low-cristobalite SiO$_{2}$(101) (NH$_{2}$ coverage: 4.9 nm⁻²), band of the symmetric N-H stretch of weakly hydrogen-bonded NH2 bonded to Si (2 modes per cell) at the reacting site after the step N-H* + HfCl4 → N-HfCl3* + HCl, in-plane cell area of 1.6 nm² / PBEsol (remark: not checked against measurements; one of several forms of this termination; the product may have lower forms) / absolute IR intensity A per cell (E-field perpendicular to the surface): 7.9 km/mol